Calculated properties

r2SCAN meta-GGA gives a tungsten-for-titanium substitution (8-fold site) in hexagonal Ti5Ge3 (P6_3/mcm) (1-in-20 replacement) a substitution energy of 1.09 eV.
rev-vdW-DF2 gives an antimony-for-bismuth substitution (next to 6 Hf) in trigonal Hf3TiBi2P2 (P3m1) (1-in-8 replacement) (remark: doubtful: it includes the strain energy of another functional's geometry) a substitution energy of -0.72 eV.
AM05 gives a zirconium-for-tantalum substitution in tetragonal Na2LiTaS4 (P-42m) (1-in-4 replacement) a substitution energy of 0.95 eV.
r2SCAN+SOC gives Li substituting for Ga in Hf5Ga (Cmmm) (1 in 6) (remark: doubtful: it includes the strain energy of another functional's geometry) a substitution energy of 2.07 eV.
SOGGA predicts that a zirconium-for-niobium substitution (next to 3 C and 3 N) in hexagonal TaNb2CN2 (P-6m2) (1-in-16 replacement) (remark: doubtful: it includes the strain energy of another functional's geometry) has a substitution energy of -0.51 eV.
OFR2 gives a phosphorus-for-germanium substitution in tetragonal ordered Ge0.2Si0.8 (I4_1/amd) (1-in-10 replacement) (remark: doubtful: it includes the strain energy of another functional's geometry) a substitution energy of 0.28 eV.
HSE06 hybrid DFT predicts that I substituting for Cl in Cs2NaBiCl6 (Fm-3m) (1 in 18) has a substitution energy of 0.96 eV.
DFT (PBEsol) gives a gallium-for-aluminum substitution in rhombohedral In6AlN7 (R3m) (1-in-4 replacement) (remark: doubtful: it includes the strain energy of another functional's geometry) a substitution energy of 1.43 eV.